First-principles data

- tetragonal AlBaFSi (space group P4/nmm), (101) surface, 11.5 Å film: r2SCAN+SOC EA 3.76 eV
- rhombohedral thallium arsenic selenide (space group R3m), (11-20) surface, 4.9 Å film: DFT-PBEsol EA 2.84 eV
- tetragonal AgC2Na (space group P4/mmm), (110) surface, 10.5 Å film: PBEsol+D3 EA 3.71 eV
- Tl2MnGeCl6 (space group R-3), (10-10) surface, 8.3 Å film: DFT-HSE06 (remark: not the ground state) EA 2.55 eV
- HgGaSbTe (space group R3m), (11-20) surface, 6.6 Å film: r2SCAN+D3(BJ) EA 4.54 eV
- monoclinic CaMg5Se6 (space group C2/m), (010) surface, 11.7 Å film: DFT-r2SCAN EA 3.71 eV
- monoclinic Cd4Te5Zn (space group Cm), (010) surface, 4.5 Å film: rev-vdW-DF2 EA 3.43 eV
- Y2NiF8 (space group C2/m), (110) surface, 11.0 Å film: PBEsol+U EA 2.49 eV
- tin monoarsenide, nanosheet: DFT-PBEsol EA 4.14 eV
- tetragonal AsCuIn2S2 (space group I-4m2), (100) surface, 4.1 Å film: DFT-r2SCAN EA 4.09 eV
- triclinic lithium cadmium borate (space group P-1), (001) surface, 16.5 Å film: HISS+SOC EA 2.38 eV
- orthorhombic BiCa2CdSb (space group Cmc2_1), (100) surface, 4.7 Å film: DFT-HSE06 EA 3.51 eV
- Hf3S3Se5Ti, nanosheet: TM EA 5.31 eV
- orthorhombic CdPb2S3 (space group Imm2), (100) surface, 4.2 Å film: DFT (LDA) EA 3.60 eV
- rhombohedral Cd2Se3TeZn2 (space group R3m), (11-20) surface, 6.3 Å film: HISS+SOC EA 3.60 eV
- monoclinic CuInSe3Sr (space group P2_1/m), (010) surface, 6.1 Å film: r2SCAN+D3(BJ)-ATM EA 3.34 eV
- monoclinic CdHK2Sb (space group P2_1/m), (100) surface, 14.1 Å film: DFT-r2SCAN EA 0.93 eV
- Cs2AgAuCl2Br4 (space group I4/mmm), (100) surface, 7.5 Å film: HSEsol EA 4.85 eV
- double perovskite IrLa2O6Zn, (010) surface, 8.6 Å film: r2SCAN+D3(BJ) EA 4.43 eV
- orthorhombic CdMgTe5Zn3 (space group Imm2), (100) surface, 6.6 Å film: DFT-r2SCAN EA 3.54 eV
- tetragonal O6TiZr2 (space group P4_2/mnm), (100) surface, 7.1 Å film: HISS+SOC EA 4.01 eV
- orthorhombic Hg2MgSe3 (space group Imm2), (010) surface, 12.9 Å film: DFT (LDA) EA 5.07 eV
- beta-HNSr, (110) surface, 10.4 Å film: DFT-r2SCAN EA 1.29 eV
- Bi5SbSe3Te6, nanosheet: mTASK (remark: doubtful) EA 4.04 eV